First-principles data

## free-standing fluorite-type CeO$_{2}$ (Fm-3m) nanosheet with (111) faces and 6 cation layers, bare surfaces
r2SCAN+rVV10 results
remark: not checked against measurements
surface stress σ$_{s}$ parallel to the 7.67 Å side of the cell (+ tensile, − compressive): 3.57 N/m
surface stress perpendicular to the 7.67 Å cell edge (tensile positive): 3.55 N/m
absolute in-plane shear surface stress parallel to the 7.67 Å cell edge: 0.00 N/m